Simulation summary

reaction Hf(NH2)CpCl3* → HfCpCl3* + NH2* on Hf/N-terminated HfN(100) | harmonic transition-state theory on r2SCAN+rVV10//rev-vdW-DF2 (remark: the same calculation in rev-vdW-DF2 missed its lab check on barriers) | log10 of the forward rate constant in s⁻¹ (200 °C): 1.4 | log10 of the forward rate constant in s⁻¹ (300 °C): 3.3 | log10 of the forward rate constant in s⁻¹ (400 °C): 4.7 | log10 of the backward rate constant in s⁻¹ (300 °C, per site at unit coverages): 4.1
V2AlC [P63/mmc], N migration by the interstitial mechanism, in the slowest direction, along [001] | PBEsol + harmonic transition-state theory on rescaled r2SCAN geometries and vibrations (remark: not checked against measurements; one saddle of the network is mostly a move of host atoms, with an assumed prefactor; most of the impurity would be trapped at vacancies, so a measured diffusivity would be lower) | log10 of the diffusivity in m²/s (100 °C): -55.7 | log10 of the diffusivity in m²/s (400 °C): -33.2 | log10 of the diffusivity in m²/s (800 °C): -22.9 | activation energy of diffusion (Arrhenius slope at 400 °C): 3.73 eV | log10 of the diffusion prefactor D0 in m²/s (400 °C): -5.3
Si (silicon), complex of Te on a lattice site and Bi on a lattice site, charge 0, spin 1/2, about C3v symmetry, nucleus: Te with 3 Si at 2.57 to 2.58 Å and 1 Bi at 3.21 Å, part of the defect, 2.57 Å from the atom with the most spin | HSE06 (remark: probably depends on the cell's size; the isotropic part lacks core polarization; in a test radical the isotropic part was over 25% off the all-electron value) | principal ¹²⁵Te hyperfine value (smallest in size): -1952 MHz | principal ¹²⁵Te hyperfine value (middle in size): -1952 MHz | principal ¹²⁵Te hyperfine value (largest in size): -2114 MHz
AlIr [Pm-3m], Sb diffusion by exchange with a vacancy, Ir-site substitutional–vacancy pair, vacancy also on the Ir site | RPBE on r2SCAN geometries (remark: the same calculation in r2SCAN missed its lab check; may not be converged with the cell's size; an upper bound) | activation energy of diffusion at a fixed vacancy concentration: 3.44 eV
TiN(001)/monoclinic ZrO2(010)/TiN(001) capacitor, Al on N's site (2.4 Å into the monoclinic ZrO2(010) from the electrode's outer plane; nearest its centre are Al at 0.0 Å, O at 1.8 Å and O at 1.9 Å) in a stack | PBEsol on r2SCAN geometries (remark: atoms' shifts narrowly missed their lab check; one small model of the interface; the stack has a lower, rebuilt form; includes a wider rearrangement of the stack; atoms move off their sites; the stack's own moments are left out) | initial-state O 1s binding-energy shift caused by the defect (one atom 1.8 Å from the defect's centre): -0.51 eV | initial-state O 1s binding-energy shift caused by the defect (one atom 1.9 Å from the defect's centre, the 3rd highest in value of 3 sorts there): 0.53 eV | initial-state O 1s binding-energy shift caused by the defect (one atom 1.9 Å from the defect's centre, the 2nd highest in value of 3 sorts there): 0.61 eV | initial-state O 1s binding-energy shift caused by the defect (one atom 1.9 Å from the defect's centre, the highest in value of 3 sorts there): 0.67 eV | initial-state O 1s binding-energy shift caused by the defect (one atom 2.0 Å from the defect's centre): 0.09 eV | initial-state Zr 3d binding-energy shift caused by the defect (one atom 2.9 Å from the defect's centre, the lower in value of 2 sorts there): -0.60 eV
As2Se3 (amorphous), reaction As-Se + NH3 → As-NH2 + H-Se of one molecule with one As-Se bond, reactant state with the molecule at the site, one scissile bond of 2.46 Å picked for a low-energy TS, attacked As centre bearing 3 Se, departing Se bearing 2 As at 91° to the scissile bond | r2SCAN+rVV10 (remark: a learned potential made the glass) | distance from the attacked As to the leaving Se: 2.44 Å | distance from the attacked As to the molecule's N: 4.27 Å | distance from the molecule's N to the transferred H: 1.02 Å | distance from the leaving Se to the transferred H: 4.28 Å
thermal atomic layer deposition of molybdenum on Mo(110) from bis(cyclopentadienyl)molybdenum dichloride and then Al(CH3)3, doses: 10 Pa for 2 s then 100 Pa for 10 s, with 5 s purges | a mean-field microkinetic model on rev-vdW-DF2 (worse than guessing on published processes) (remark: this model missed its lab check; the precursor already loosens a ligand as it lands; the model has no sink for the precursor's carbon, so any that stays limits growth; no growth of Mo, with solid C favoured; that may be false, as this functional puts deposition too far uphill) | net Mo growth per cycle (100 °C): 0.00 atoms/nm² | net Mo growth per cycle (200 °C): 0.00 atoms/nm² | net Mo growth per cycle (300 °C): 0.00 atoms/nm² | net Mo growth per cycle (400 °C): 0.00 atoms/nm²
Ir (iridium) [Fm-3m], H-N interstitial pair, periodic simulation cell of 108 sites | r2SCAN | H-N distance (in the most stable configuration found): 2.20 Å
reaction Rh(acac)(cod)* → Rh(cod)* + acac* on Rh(211) precovered with 1.1 acac per nm², 1.78 nm² cell, acac: acetylacetonate, cod: 1,5-cyclooctadiene | harmonic transition-state theory on r2SCAN+rVV10//rev-vdW-DF2 (remark: the same calculation in rev-vdW-DF2 missed its lab check on clean surfaces' barriers; the barrier may be far too high, as the path may not begin at the reactant's lowest pose; the slab's lower magnetic state isn't used; may be too fast, as any rise to the separated fragments isn't counted) | log10 of the forward rate constant in s⁻¹ (200 °C): -4.5 | log10 of the forward rate constant in s⁻¹ (300 °C): -1.2 | log10 of the forward rate constant in s⁻¹ (400 °C): 1.1 | log10 of the reaction probability per collision from the gas (300 °C, if the layer doesn't block it): 0.0
bond cleavage in SiFN(CH3)2* to yield N(CH3)2* and SiF* on the Si-terminated HfSi(210) slab (bulk cell with b < c < a) | r2SCAN+rVV10//rev-vdW-DF2 (remark: the same calculation in rev-vdW-DF2 missed its lab check; the saddle has no imaginary mode on a rigid slab) | activation barrier from the adsorbed reactant: 1.23 eV
amorphous mixed oxide of indium, gallium and zinc in the atomic proportions 1:1:2, Ga atom (bonded to 4 O; 3.35 Å from the defect) at an O vacancy (charge 0; the missing O was bonded to 2 In and 1 Ga; nearest metals Ga at 1.5 Å, In at 1.7 Å, In at 2.2 Å, Ga at 3.3 Å and Ga at 3.5 Å) | r2SCAN (remark: not checked against measurements; a learned potential made the glass; with the core hole its sign may differ) | initial-state Ga 1s binding-energy shift (relative to its element's mean in the defect-free film): -0.17 eV | initial-state Ga 1s binding-energy shift (relative to the same atom without the defect): -0.16 eV
COOH on F-precovered Ru(0001) (11.8 F/nm²), cell cross-section 1.02 nm^2 | rev-vdW-DF2 (remark: this method missed its lab check on clean surfaces) | formation energy (against H2O(g), CH4(g) and H2(g)): 1.70 eV | change in adsorption energy from the clean surface (positive if weaker): 0.69 eV